Computed values

r²SCAN+rVV10 gives C<sub>10</sub>H<sub>9</sub>N<sub>3</sub>OS (P-1, no. 2) an electron mass 14° off the ab-plane normal of 7.2 m₀, an electron effective mass at 20° from the b axis of 17 m₀ and an electron effective mass along a direction 10° from [100] of 39 m₀.
r²SCAN gives CuMgO₂ (I4₁/amd) a m<sub>n</sub>* parallel to the (001) plane of 1.9 m₀.
r²SCAN predicts that VS (Cmcm, no. 63) has an electron mass parallel to the c-axis of 0.63 m₀, a m<sub>e</sub>* along a of 6.4 m₀ and an electron effective mass along [010] of 7.3 m₀.
r²SCAN+rVV10 predicts that RbCeNiS<sub>3</sub> (Cmcm, no. 63) has an electron mass parallel to the c-axis of 5.6 m₀, a m<sub>e</sub>* along a of 8.7 m₀ and an electron effective mass along [010] of 44 m₀.
r²SCAN predicts that Rb4KCu3F12 (I4/mmm) has a m<sub>n</sub>* parallel to the (001) plane of 0.93 m₀.
r²SCAN predicts that Ba<sub>3</sub>O<sub>2</sub>(AsO<sub>4</sub>) (Cmc2<sub>1</sub>, no. 36) has an electron mass parallel to the c-axis of 0.36 m₀.
r²SCAN gives Na<sub>4</sub>ReO<sub>5</sub> (P-1, no. 2) an electron effective mass along an axis tilted 5 degrees from [10−1] of 4.1 m₀, an electron effective mass along an axis tilted 16 degrees from [111] of 12 m₀ and an electron effective mass along an axis tilted 19 degrees from [1−10] of 22 m₀.
r²SCAN gives NaCu4(AsO4)3 (C2/c) a m<sub>e</sub>* (9° from a*) of 4.7 m₀.
r²SCAN gives Li<sub>6</sub>Hf<sub>2</sub>O<sub>7</sub> (C2/c, no. 15) an electron effective mass along a direction 3° from [100] of 0.62 m₀, an electron effective mass along [010] of 0.77 m₀ and an electron mass 3° off the ab-plane normal of 3.3 m₀.
r²SCAN gives Bi14O16(SeO4)5 (C2) an electron effective mass along [010] of 0.51 m₀, an electron mass 27° off the ab-plane normal of 1.3 m₀ and an electron effective mass along an axis tilted 14 degrees from [10−1] of 2.2 m₀.
r²SCAN predicts that La<sub>2</sub>HfO<sub>5</sub> (Pnma, no. 62) has a m<sub>e</sub>* along a of 1.0 m₀, an electron effective mass along [010] of 2.8 m₀ and an electron mass parallel to the c-axis of 11 m₀.
r²SCAN+rVV10 predicts that C<sub>7</sub>H<sub>2</sub>F<sub>4</sub>N<sub>2</sub>O (P2<sub>1</sub>/c, no. 14) has an electron mass 13° off the ab-plane normal of 0.69 m₀, an electron effective mass along [010] of 0.71 m₀ and an electron effective mass along a direction 13° from [100] of 0.80 m₀.